Calculated properties

compound & symmetry & case & functional & result \\
\hline
Gd2S3-type Sc2O3 & Pnma & (100) surface, 11.2 Å film & MACE-MPA-0 (machine-learned potential) & surface energy 0.68 J/m² \\
Ti₃Hf₃GeSi₂ & P6̄2m, No. 189 & (101̄0) facet, 18.1 Å film & vdW-DF2 & density of states within about 0.2 eV of the Fermi level 0.821 states/eV per atom \\
YbIr2 & Fd-3m & - & PBEsol & calculated band gap 0.00 eV \\
SbVS₄ & P2/m, No. 10 & freestanding sheet, 1 layer & r²SCAN+D3(BJ) & work function 5.76 eV \\